Calculated properties

Within DFT (r2SCAN), the (10-10) face of TaMo7 intermetallic in No. 166 (5.1 Å film) is found to have a surface energy of 3.17 J/m2.
The point defect N_i^{0} in zirconium nitride (Zr8N7) in No. 12 (30-atom cell) was studied in hybrid DFT (HSE06), where its density of states within about 0.4 eV of the Fermi level equals 0.287 states/eV per atom.
The (100) surface of YAgS2 in C2/m (13.0 Å film) was studied in DFT (r2SCAN), where its electron affinity equals 2.74 eV.
Bi substituting for Ge (next to 3 Hf and 6 Ru) in HfRuGe in Cc (1 in 12) was studied in DFT (r2SCAN), where its substitution energy equals 2.31 eV.
Within MACE-MPA-0 (machine-learned potential), the point defect Sn_Al (site 6 of 7) in MoAl4 intermetallic in No. 8 (1 in 24) is found to have a substitution energy of 0.99 eV.
The (110) face of WNi2 intermetallic in No. 71 (10.6 Å film) was studied in HISS, where its computed band gap equals 0.00 eV.
The point defect Cl_O (site 6 of 6) in CaLaFeSnO6 in No. 7 (1 in 24) was studied in N12 (remark: not the ground state; doubtful: it includes the strain energy of another functional's geometry), where its substitution energy equals 2.54 eV.
The (11-20) surface of Ti2Co3Al2 in R3m (6.9 Å film) was studied in DFT (r2SCAN) (remark: doubtful: the cells may differ in a second way, such as a distortion that only some of them made, so their differences needn't come from the stated change), where its work function equals 3.68 eV.
Within DFT (r2SCAN), the (11-20) face of magnesium cadmium sulfide (Mg2Cd3S5) in No. 166 (7.5 Å film) is found to have an electron affinity of 4.24 eV.
Within PBEsol+D3, cadmium indium selenide (CdIn7Se8) in No. 187 (close pair) (remark: doubtful: it includes the strain energy of another functional's geometry) is found to have an interaction energy of the pair (negative for attraction) of -0.009 eV.
The (10-10) face of cesium chlorostannate (Cs2SnCl6) in No. 164 (12.5 Å film) was studied in HISS, where its ionization potential equals 7.82 eV.
The point defect Ta_Ti in CdI2-type titanium(IV) telluride (1 in 9) was studied in HISS, where its density of states within about 0.4 eV of the Fermi level equals 0.265 states/eV per atom.
Within optB88-vdW, Hf2S3Se in No. 6 is found to have an electron effective mass of 0.55 m_e.
The point defect I_Cl in Sr2HFCl2 in No. 115 (1 in 16) was studied in r2SCAN+SOC, where its substitution energy equals 1.69 eV.
Within OFR2, Hf3ZrC3N in No. 8 is found to have a density of states within about 0.4 eV of the Fermi level of 0.165 states/eV per atom.
Within DFT (LDA), Sn2SeS in No. 6 (remark: doubtful: it includes the strain energy of another functional's geometry) is found to have an energy of mixing from SnSe and SnS in the Cmcm structure of 8.636 meV/atom.